Simulation summary

Crystal, Space group, Case, Method, Remark, Result
bixbyite In2O3, -, "zinc substituting for indium, In site surrounded by 6 O atoms averaging 2.19 Å away, m_tot(q = +1) = 2 μB, m_tot(q = 0) = 1 μB", HSE06 + one-dimensional multiphonon theory, "the same atoms are lower as another defect; the host also self-traps holes; such values missed their lab check badly, and real capture can be far faster", direct multiphonon capture cross-section at 300 K (hole capture at charge 0) 2.5e-15 cm²; direct multiphonon capture cross-section at 150 K (hole capture at charge 0) 3.8e-15 cm²; direct multiphonon capture cross-section at 450 K (hole capture at charge 0) 1.9e-15 cm²; direct multiphonon capture coefficient at 300 K (hole capture at charge 0) 1.3e-08 cm³/s; activation energy of the capture cross-section near 300 K (hole capture at charge 0) -0.02 eV
corundum (Al2O3), -, "arsenic substituting for aluminum, net spin moment: 1 μB for charge -3, 0 μB for charge -4, metastable defect configuration for charge -3", r²SCAN + one-dimensional multiphonon theory with HSE06 coupling, "one charge is never the lowest (negative U); an unsure charge correction; the carrier changes its orbital on the way; other routes probably dominate; the repulsion is overstated; such values missed their lab check badly, and real capture can be far faster", direct multiphonon capture cross-section at 300 K (electron capture at charge -3) 7.4e-24 cm²
hafnium oxide (HfO2), "Pca21, No. 29", "tungsten substituting for hafnium, total magnetization (μB): 1 for q = -3, 0 for q = -4", r²SCAN + one-dimensional multiphonon theory with HSE06 coupling, "the repulsion is overstated; such values missed their lab check badly, and real capture can be far faster", direct multiphonon capture cross-section at 300 K (electron capture at charge -3) 3.6e-22 cm²
wurtzite GaN, "P63mc, No. 186", "beryllium substituting for gallium adjacent to a nitrogen vacancy, total magnetization (μB): 0 for q = +2, 1 for q = +1", DD-r²SCAN + one-dimensional multiphonon theory with HSE06 coupling, "one charge is never the lowest (negative U); such values missed their lab check badly, and real capture can be far faster", direct multiphonon capture cross-section at 300 K (hole capture at charge +1) 2.1e-18 cm²